With HSE06 hybrid DFT, we obtain for a strontium–fluorine defect pair (SrHf–FO) in HfO$_{2}$ (hafnium(IV) oxide) (Pca2$_{1}$, orthorhombic) (charge 0, spin 1/2, on the O site with 3 Hf at a mean 2.10 Å, about C1 symmetry, nucleus: O with 1 O at 2.07 Å and 4 Hf at 2.17 to 2.33 Å, 2.07 Å from the atom with the most spin) (remark: this charge is never the stable one; the electron may be partly the host's own) a principal component of A(¹⁷O) with the smallest absolute value of -18.1 MHz, a ¹⁷O HFC principal value A$_{ii}$ (second largest in magnitude) of -18.5 MHz, a largest-magnitude principal value of the ¹⁷O hyperfine tensor of -195 MHz and a core spin-polarisation contribution to A$_{iso}$(¹⁷O) of 50.3 MHz.
With HSE06 hybrid DFT, we obtain for a titanium–lanthanum defect pair (TiZr–LaZr) in monoclinic zirconium(IV) oxide (charge -2, spin 1/2, about C1 symmetry, nucleus: O with 3 Zr at 2.14 to 2.25 Å and 1 Ti at 2.17 Å, 2.17 Å from the atom with the most spin) a principal component of A(¹⁷O) with the smallest absolute value of -2.11 MHz, a ¹⁷O HFC principal value A$_{ii}$ (second largest in magnitude) of 4.59 MHz, a largest-magnitude principal value of the ¹⁷O hyperfine tensor of 4.67 MHz and a core spin-polarisation contribution to A$_{iso}$(¹⁷O) of 0.66 MHz.
With HSE06 hybrid DFT, we obtain for technetium substituting for titanium (TcTi) in rutile titanium(IV) oxide (P4$_{2}$/mnm, tetragonal) (charge +2, spin 1/2, about C2 symmetry, nucleus: O with 3 Ti at 1.90 to 2.04 Å, 3.57 Å from the atom with the most spin, mean of 2 alike) a principal component of A(¹⁷O) with the smallest absolute value of 0.46 MHz, a ¹⁷O HFC principal value A$_{ii}$ (second largest in magnitude) of 0.60 MHz, a largest-magnitude principal value of the ¹⁷O hyperfine tensor of -1.22 MHz and a core spin-polarisation contribution to A$_{iso}$(¹⁷O) of 0.28 MHz.
With HSE06 hybrid DFT, we obtain for a zinc–carbon defect pair (ZnAl–CAl) in alpha-aluminum(III) oxide (R-3c, rhombohedral) (charge +1, spin 1/2, about C1 symmetry, nucleus: O with 3 Al at 1.77 to 1.87 Å, 2.58 Å from the atom with the most spin) a principal component of A(¹⁷O) with the smallest absolute value of -2.82 MHz, a ¹⁷O HFC principal value A$_{ii}$ (second largest in magnitude) of -2.88 MHz, a largest-magnitude principal value of the ¹⁷O hyperfine tensor of -24.0 MHz and a core spin-polarisation contribution to A$_{iso}$(¹⁷O) of 5.46 MHz.